First-principles data

Crystal	Symmetry	Case	Method	Formation energy [eV/atom]	experiment
Sr2MgCdSn4O12	R3	-	HSE06	-1.99	-
2H-MoS2	P6_3/mmc	-	rev-vdW-DF2	-0.95	formation enthalpy = -271.8 kJ/mol (molybdenite, 298.15 K)
foordite (SnNb2O6)	-	-	r²SCAN+rVV10	-2.65	-
In2Ga2GeO5N2	P6_3mc	-	r2SCAN	-1.40	-
HgMoAsPSe2	P3m1	non-spin-polarized	r²SCAN+rVV10	-0.34	-
BiOF	Pbcm	-	r2SCAN	-1.95	-
Mg3CrV2F12	P-1	-	r2SCAN	-3.37	-
ordered MgSe0.5S0.5	R3m	-	r2SCAN	-1.55	-